| Formula | System | Theory | Remark | Ground-state Bader charge of F [e] | Final-state partial charge on F from Bader analysis, including the charge of the core hole [e] |
|---|---|---|---|---|---|
| Al₂O₃ (amorphous, 7.2 surface F per nm²) | surface F atom (bonded to Al, and to Al of the adsorbate; 0.4 Å above the adsorbate-free surface's top heavy atom) beside intact adsorbed AlMe2Cl, 0.90 nm⁻² coverage | r2SCAN on r2SCAN+rVV10 geometries | one small patch, and a learned potential made the glass; the surface is metastable, as it has a lower form; a bond of the surface opens | -0.89 | -0.07 |